Computed values

Al9 Ba3 Pd2 (Immm) by r2SCAN -> ħω_p 3.30 eV, root mean square (RMS) electron velocity on the Fermi surface 5.01 ×10⁵ m/s, bulk resistivity × electron mean free path 24.5 ×10⁻¹⁶ Ω m², minimum plasma energy ħω_p 2.96 eV, max. plasma freq. 3.64 eV, figure of merit ρλ along the optimal transport axis 21.3 ×10⁻¹⁶ Ω m²
Ge2 La1 Pd2 (P4/nmm) by r2SCAN -> ħω_p 4.55 eV, root mean square (RMS) electron velocity on the Fermi surface 5.38 ×10⁵ m/s, bulk resistivity × electron mean free path 13.5 ×10⁻¹⁶ Ω m², minimum plasma energy ħω_p 2.93 eV, max. plasma freq. 5.17 eV, figure of merit ρλ along the optimal transport axis 10.6 ×10⁻¹⁶ Ω m²
Co1 La2 Ni1 (R3m) by r2SCAN+rVV10 -> ħω_p 2.23 eV, root mean square (RMS) electron velocity on the Fermi surface 2.30 ×10⁵ m/s, bulk resistivity × electron mean free path 24.7 ×10⁻¹⁶ Ω m², minimum plasma energy ħω_p 1.84 eV, max. plasma freq. 2.40 eV, figure of merit ρλ along the optimal transport axis 21.7 ×10⁻¹⁶ Ω m²
FeNiAs (P4/nmm) by r2SCAN -> ħω_p 5.61 eV, root mean square (RMS) electron velocity on the Fermi surface 4.78 ×10⁵ m/s, bulk resistivity × electron mean free path 8.31 ×10⁻¹⁶ Ω m², minimum plasma energy ħω_p 4.46 eV, max. plasma freq. 6.10 eV, figure of merit ρλ along the optimal transport axis 7.20 ×10⁻¹⁶ Ω m²
G-phase Ti6Ni16Ge7 by r2SCAN -> ħω_p 1.99 eV, root mean square (RMS) electron velocity on the Fermi surface 1.80 ×10⁵ m/s, bulk resistivity × electron mean free path 24.5 ×10⁻¹⁶ Ω m²
La1 Pd4 Sr3 (P4/mmm) by r2SCAN -> ħω_p 3.86 eV, root mean square (RMS) electron velocity on the Fermi surface 6.25 ×10⁵ m/s, bulk resistivity × electron mean free path 23.9 ×10⁻¹⁶ Ω m², minimum plasma energy ħω_p 3.54 eV, max. plasma freq. 4.01 eV, figure of merit ρλ along the optimal transport axis 22.4 ×10⁻¹⁶ Ω m²
AgPd2Te6 (C2/m) by r2SCAN+rVV10 -> ħω_p 3.41 eV, root mean square (RMS) electron velocity on the Fermi surface 5.26 ×10⁵ m/s, bulk resistivity × electron mean free path 24.3 ×10⁻¹⁶ Ω m², minimum plasma energy ħω_p 1.90 eV, max. plasma freq. 4.53 eV, figure of merit ρλ along the optimal transport axis 15.5 ×10⁻¹⁶ Ω m²
Ti3NbGa2C2 (P3m1) by r2SCAN -> ħω_p 3.01 eV, root mean square (RMS) electron velocity on the Fermi surface 3.64 ×10⁵ m/s, bulk resistivity × electron mean free path 22.6 ×10⁻¹⁶ Ω m², minimum plasma energy ħω_p 2.31 eV, max. plasma freq. 3.31 eV, figure of merit ρλ along the optimal transport axis 18.9 ×10⁻¹⁶ Ω m²
Pt1 Sc1 Zn1 Zr1 (Pmmm) by r2SCAN -> ħω_p 3.83 eV, root mean square (RMS) electron velocity on the Fermi surface 4.32 ×10⁵ m/s, bulk resistivity × electron mean free path 15.3 ×10⁻¹⁶ Ω m², minimum plasma energy ħω_p 3.26 eV, max. plasma freq. 4.52 eV, figure of merit ρλ along the optimal transport axis 12.1 ×10⁻¹⁶ Ω m²
Mg1 Ni5 Sb1 (P4/mmm) by r2SCAN -> ħω_p 3.28 eV, root mean square (RMS) electron velocity on the Fermi surface 2.86 ×10⁵ m/s, bulk resistivity × electron mean free path 17.5 ×10⁻¹⁶ Ω m², minimum plasma energy ħω_p 3.15 eV, max. plasma freq. 3.52 eV, figure of merit ρλ along the optimal transport axis 16.5 ×10⁻¹⁶ Ω m²
Br8 Cs3 Cu2 Mn1 (P-3m1) by r2SCAN+U+rVV10 -> ħω_p 0.59 eV, root mean square (RMS) electron velocity on the Fermi surface 1.19 ×10⁵ m/s, bulk resistivity × electron mean free path 181 ×10⁻¹⁶ Ω m², minimum plasma energy ħω_p 0.06 eV, max. plasma freq. 0.73 eV, figure of merit ρλ along the optimal transport axis 122 ×10⁻¹⁶ Ω m²
Ga9 Mg3 Zn2 (Immm) by r2SCAN -> ħω_p 6.34 eV, root mean square (RMS) electron velocity on the Fermi surface 9.40 ×10⁵ m/s, bulk resistivity × electron mean free path 12.3 ×10⁻¹⁶ Ω m², minimum plasma energy ħω_p 5.42 eV, max. plasma freq. 7.08 eV, figure of merit ρλ along the optimal transport axis 10.1 ×10⁻¹⁶ Ω m²
Pt1 Zn8 (I4/mmm) by r2SCAN -> ħω_p 7.50 eV, root mean square (RMS) electron velocity on the Fermi surface 11.6 ×10⁵ m/s, bulk resistivity × electron mean free path 10.7 ×10⁻¹⁶ Ω m², minimum plasma energy ħω_p 7.13 eV, max. plasma freq. 8.18 eV, figure of merit ρλ along the optimal transport axis 9.35 ×10⁻¹⁶ Ω m²
Al6 Cu3 Rh1 (Pnnm) by r2SCAN -> ħω_p 5.76 eV, root mean square (RMS) electron velocity on the Fermi surface 9.16 ×10⁵ m/s, bulk resistivity × electron mean free path 14.0 ×10⁻¹⁶ Ω m², minimum plasma energy ħω_p 4.97 eV, max. plasma freq. 6.36 eV, figure of merit ρλ along the optimal transport axis 11.5 ×10⁻¹⁶ Ω m²
SrTaO3 (Imma) by r2SCAN -> ħω_p 5.01 eV, root mean square (RMS) electron velocity on the Fermi surface 7.47 ×10⁵ m/s, bulk resistivity × electron mean free path 14.6 ×10⁻¹⁶ Ω m², minimum plasma energy ħω_p 4.99 eV, max. plasma freq. 5.04 eV, figure of merit ρλ along the optimal transport axis 14.5 ×10⁻¹⁶ Ω m²
Ba2 Ca2 Mg15 (R-3m) by r2SCAN -> ħω_p 3.62 eV, root mean square (RMS) electron velocity on the Fermi surface 5.21 ×10⁵ m/s, bulk resistivity × electron mean free path 21.2 ×10⁻¹⁶ Ω m², minimum plasma energy ħω_p 3.49 eV, max. plasma freq. 3.86 eV, figure of merit ρλ along the optimal transport axis 18.7 ×10⁻¹⁶ Ω m²
Fe2 Ni7 Y3 (R-3m) by r2SCAN -> ħω_p 2.06 eV, root mean square (RMS) electron velocity on the Fermi surface 1.91 ×10⁵ m/s, bulk resistivity × electron mean free path 24.0 ×10⁻¹⁶ Ω m², minimum plasma energy ħω_p 1.70 eV, max. plasma freq. 2.22 eV, figure of merit ρλ along the optimal transport axis 20.6 ×10⁻¹⁶ Ω m²
Rh2 Se6 Tl2 U1 (C2/m) by r2SCAN+rVV10 -> ħω_p 1.20 eV, root mean square (RMS) electron velocity on the Fermi surface 2.29 ×10⁵ m/s, bulk resistivity × electron mean free path 86.8 ×10⁻¹⁶ Ω m², minimum plasma energy ħω_p 0.86 eV, max. plasma freq. 1.66 eV, figure of merit ρλ along the optimal transport axis 50.9 ×10⁻¹⁶ Ω m²
Rh8 Sr1 Y3 (R3m) by r2SCAN -> ħω_p 3.92 eV, root mean square (RMS) electron velocity on the Fermi surface 4.40 ×10⁵ m/s, bulk resistivity × electron mean free path 14.8 ×10⁻¹⁶ Ω m², minimum plasma energy ħω_p 3.62 eV, max. plasma freq. 4.06 eV, figure of merit ρλ along the optimal transport axis 13.9 ×10⁻¹⁶ Ω m²
Nb2 Pd8 Pt1 (C2/m) by r2SCAN -> ħω_p 2.66 eV, root mean square (RMS) electron velocity on the Fermi surface 2.47 ×10⁵ m/s, bulk resistivity × electron mean free path 19.4 ×10⁻¹⁶ Ω m², minimum plasma energy ħω_p 2.41 eV, max. plasma freq. 2.85 eV, figure of merit ρλ along the optimal transport axis 17.8 ×10⁻¹⁶ Ω m²
Ga2 Nb1 Pt9 (P4/mmm) by r2SCAN -> ħω_p 2.78 eV, root mean square (RMS) electron velocity on the Fermi surface 3.29 ×10⁵ m/s, bulk resistivity × electron mean free path 22.7 ×10⁻¹⁶ Ω m², minimum plasma energy ħω_p 2.74 eV, max. plasma freq. 2.87 eV, figure of merit ρλ along the optimal transport axis 21.7 ×10⁻¹⁶ Ω m²
N1 Ni6 Pd2 (Fm-3m) by r2SCAN -> ħω_p 2.95 eV, root mean square (RMS) electron velocity on the Fermi surface 1.66 ×10⁵ m/s, bulk resistivity × electron mean free path 10.4 ×10⁻¹⁶ Ω m², transport spin polarization P_t -35 %
Al1 Hf2 Ru3 (P4/mmm) by r2SCAN -> ħω_p 4.92 eV, root mean square (RMS) electron velocity on the Fermi surface 6.45 ×10⁵ m/s, bulk resistivity × electron mean free path 14.2 ×10⁻¹⁶ Ω m², minimum plasma energy ħω_p 4.74 eV, max. plasma freq. 5.00 eV, figure of merit ρλ along the optimal transport axis 13.8 ×10⁻¹⁶ Ω m²
B2 Co2 Tb1 (I4/mmm) by r2SCAN -> ħω_p 4.32 eV, root mean square (RMS) electron velocity on the Fermi surface 5.47 ×10⁵ m/s, bulk resistivity × electron mean free path 14.7 ×10⁻¹⁶ Ω m², minimum plasma energy ħω_p 3.86 eV, max. plasma freq. 5.13 eV, figure of merit ρλ along the optimal transport axis 10.1 ×10⁻¹⁶ Ω m²
B2 Hf4 In1 Sn1 (P-6m2) by r2SCAN -> ħω_p 4.14 eV, root mean square (RMS) electron velocity on the Fermi surface 5.59 ×10⁵ m/s, bulk resistivity × electron mean free path 17.1 ×10⁻¹⁶ Ω m², minimum plasma energy ħω_p 1.53 eV, max. plasma freq. 4.95 eV, figure of merit ρλ along the optimal transport axis 12.2 ×10⁻¹⁶ Ω m²
Ni5 Sc6 Zn1 (Cmmm) by r2SCAN -> ħω_p 5.25 eV, root mean square (RMS) electron velocity on the Fermi surface 5.05 ×10⁵ m/s, bulk resistivity × electron mean free path 9.34 ×10⁻¹⁶ Ω m², minimum plasma energy ħω_p 5.07 eV, max. plasma freq. 5.39 eV, figure of merit ρλ along the optimal transport axis 8.90 ×10⁻¹⁶ Ω m²
Pr3 Sn1 (Pm-3m) by r2SCAN -> ħω_p 4.21 eV, root mean square (RMS) electron velocity on the Fermi surface 4.17 ×10⁵ m/s, bulk resistivity × electron mean free path 12.2 ×10⁻¹⁶ Ω m²
Fe1 Pd2 Rh1 (Pmmn) by r2SCAN -> ħω_p 4.76 eV, root mean square (RMS) electron velocity on the Fermi surface 4.30 ×10⁵ m/s, bulk resistivity × electron mean free path 13.2 ×10⁻¹⁶ Ω m², minimum plasma energy ħω_p 4.65 eV, max. plasma freq. 4.84 eV, figure of merit ρλ along the optimal transport axis 12.5 ×10⁻¹⁶ Ω m²
Ga7 Mg3 Rh2 (C2/c) by r2SCAN -> ħω_p 3.50 eV, root mean square (RMS) electron velocity on the Fermi surface 5.20 ×10⁵ m/s, bulk resistivity × electron mean free path 22.3 ×10⁻¹⁶ Ω m², minimum plasma energy ħω_p 2.42 eV, max. plasma freq. 4.18 eV, figure of merit ρλ along the optimal transport axis 16.7 ×10⁻¹⁶ Ω m²
HfTi2Fe4As4 (Pm) by r2SCAN -> ħω_p 1.11 eV, root mean square (RMS) electron velocity on the Fermi surface 1.36 ×10⁵ m/s, bulk resistivity × electron mean free path 58.2 ×10⁻¹⁶ Ω m², minimum plasma energy ħω_p 0.89 eV, max. plasma freq. 1.30 eV, figure of merit ρλ along the optimal transport axis 44.5 ×10⁻¹⁶ Ω m²
Co4 Ge6 La1 (I-42m) by r2SCAN -> ħω_p 2.48 eV, root mean square (RMS) electron velocity on the Fermi surface 2.93 ×10⁵ m/s, bulk resistivity × electron mean free path 25.5 ×10⁻¹⁶ Ω m², minimum plasma energy ħω_p 1.26 eV, max. plasma freq. 2.91 eV, figure of merit ρλ along the optimal transport axis 19.0 ×10⁻¹⁶ Ω m²
CaPd4Ag8 (I4/mmm) by r2SCAN -> ħω_p 5.42 eV, root mean square (RMS) electron velocity on the Fermi surface 8.62 ×10⁵ m/s, bulk resistivity × electron mean free path 15.0 ×10⁻¹⁶ Ω m², minimum plasma energy ħω_p 5.30 eV, max. plasma freq. 5.48 eV, figure of merit ρλ along the optimal transport axis 14.9 ×10⁻¹⁶ Ω m²